Computed values

AcLaSeTe<sub>3</sub>Tl<sub>2</sub> (space group Cm, monoclinic), Cm site ordering, fraction of unlike pairs = 50% by PET-OMat-S (machine-learned potential) → K<sub>0</sub> 25 GPa
C<sub>2</sub>Ga<sub>2</sub>TiZr<sub>5</sub> (space group Amm2, orthorhombic) by GGA-PBEsol → K<sub>0</sub> 141 GPa
Nb<sub>2</sub>O<sub>7</sub>Sc<sub>2</sub> (space group Fd-3m, cubic) by MACE-MPA-0 (machine-learned potential) → K<sub>0</sub> 192 GPa
Ni5InP (space group P4/mmm) by SevenNet-l3i5 (machine-learned potential) → K<sub>0</sub> 167 GPa
BaCdO<sub>2</sub> (space group P4/mmm, tetragonal) by HISS → K<sub>0</sub> 101 GPa
CoIr<sub>2</sub>Nb (space group Ama2, orthorhombic) by PET-OMat-S (machine-learned potential) → K<sub>0</sub> 276 GPa
CaCdSn (space group P6<sub>3</sub>/mmc, hexagonal) by SevenNet-0 (machine-learned potential) → K<sub>0</sub> 34 GPa
Y4Zn2Al (space group R-3m) by MACE-MPA-0 (machine-learned potential) → K<sub>0</sub> 51 GPa
WCo4Ti5 (space group P4/mmm) by SevenNet-0 (machine-learned potential) → K<sub>0</sub> 178 GPa
Co<sub>3</sub>FeMnNi<sub>3</sub> (space group P4mm, tetragonal) by MEAM (force field) → K<sub>0</sub> 190 GPa
BiBr<sub>2</sub>I (space group C2/m, monoclinic) by MACE-MPA-0+D3(BJ) (machine-learned potential) → K<sub>0</sub> 9 GPa
Bi<sub>2</sub>S<sub>4</sub>Sb (space group Imma, orthorhombic) by GGA-PBEsol → K<sub>0</sub> 52 GPa
Mn3Ru4Zn (space group R-3m) by PET-OMat-S (machine-learned potential) → K<sub>0</sub> 193 GPa
Co<sub>2</sub>Fe<sub>5</sub>Ni<sub>5</sub> (space group C2/m, monoclinic) by EAM (force field) (remark: doubtful: it relaxed to a cell whose proportions differ from the given one's by over 8%) → K<sub>0</sub> 146 GPa
Br<sub>2</sub>F<sub>4</sub>K<sub>2</sub>Zr (space group I4/mmm, tetragonal) by HSE06 hybrid DFT → K<sub>0</sub> 16 GPa
Bi<sub>2</sub>In (space group P6/mmm, hexagonal) by SevenNet-0 (machine-learned potential) → K<sub>0</sub> 41 GPa
Fe6GaSn (space group P-6m2) by SevenNet-l3i5 (machine-learned potential) → K<sub>0</sub> 130 GPa
CoMn<sub>2</sub>Ni<sub>2</sub>Pt (space group P4mm, tetragonal) by GGA-PBEsol → K<sub>0</sub> 174 GPa
Zn3STe2 (space group C222) by Stillinger-Weber (force field) (remark: doubtful: it relaxed to a cell whose proportions differ from the given one's by over 8%) → K<sub>0</sub> 99 GPa
Ga<sub>2</sub>MgO<sub>6</sub>Sn (space group R3, rhombohedral) by SevenNet-0 (machine-learned potential) → K<sub>0</sub> 164 GPa
Cu<sub>2</sub>GaMn (space group F-43m, cubic) by r2SCAN meta-GGA → K<sub>0</sub> 124 GPa
ZrTiCo2 (space group Fm-3m) by N12 → K<sub>0</sub> 149 GPa
BiNa<sub>2</sub>Rb (space group Cmcm, orthorhombic) by GGA-PBEsol → K<sub>0</sub> 9 GPa
TaPtSi (space group Pnma) by r2SCAN meta-GGA → K<sub>0</sub> 240 GPa